Q: What does r²SCAN+rVV10 give for an O atom (bonded to C and Ti, and to Mo of the surface; one of 4 alike) of intact adsorbed Ti(OMe)4 on bare Mo(110) (coverage 0.89 per nm²)?
A: The O–C bond length is 1.42 angstrom, the O–Ti bond length is 2.00 angstrom, the bond length between adsorbate O and surface Mo is 2.14 angstrom and the vertical position with respect to the top non-H surface atom prior to adsorption is 2.3 angstrom.

Q: What does r²SCAN+rVV10 give for an O atom (in C2H5O; bonded to C, and to 2 Hf of the surface) of reacted Si(OEt)4 (split into C6H15O3Si (on Hf and O) and C2H5O (on Hf)) on bare monoclinic-phase HfO2 (001) substrate (surface coverage 0.95 nm⁻²) (remark: the surface is metastable, as it has a lower form; other products may be lower)?
A: The O–C bond length is 1.42 angstrom, the d_min(O_ads–Hf_surf) is 2.03 angstrom, the maximum O–Hf bond distance to the substrate is 2.35 angstrom and the vertical position with respect to the top non-H surface atom prior to adsorption is 0.4 angstrom.

Q: What does r²SCAN+rVV10 give for an O atom (in CHO; bonded to C, and to Zn of the surface) of reacted HCOOH (split into OH (on Zn) and CHO (on O and Zn)) on hydroxyl-terminated wurtzite ZnO(0001) with bridging OH at a surface density of 5.6 nm⁻² (surface coverage 0.92 nm⁻²) (remark: the slab has an unscreened polarization field; other products may be lower)?
A: The O–C bond length is 1.24 angstrom, the bond length between adsorbate O and surface Zn is 2.14 angstrom and the vertical position with respect to the top non-H surface atom prior to adsorption is 0.8 angstrom.

Task: estimate the r²SCAN+rVV10 result for an O atom (in a molecule with no bond to the surface; bonded to C and Si; accepting an H bond from O; one of 3 alike) of intact adsorbed SiMe(OMe)3 on hydroxylated α-cristobalite SiO2(101) (single silanols, 4.9 OH/nm²) (surface coverage 0.61 nm⁻²).
Answer: O–C bond length 1.44 angstrom, O–Si bond length 1.64 angstrom, H···A hydrogen-bond length (accepted from O) 1.76 angstrom and vertical position with respect to the top non-H surface atom prior to adsorption 1.4 angstrom